Simulation summary

r²SCAN+rVV10 predicts that H2 adsorbed on hydroxylated monoclinic ZrO2(-111), with 4.5 bridging OH per nm², carrying the product of O-H* + Ru(tmm)(CO)3 → O-Ru(CO)3(tmm·H)* (in-plane cell area 1.33 nm²) has a nearest-neighbor distance from the molecule's H to surface Zr of 2.58 Å and a total Bader charge of the adsorbed molecule of 0.00 e.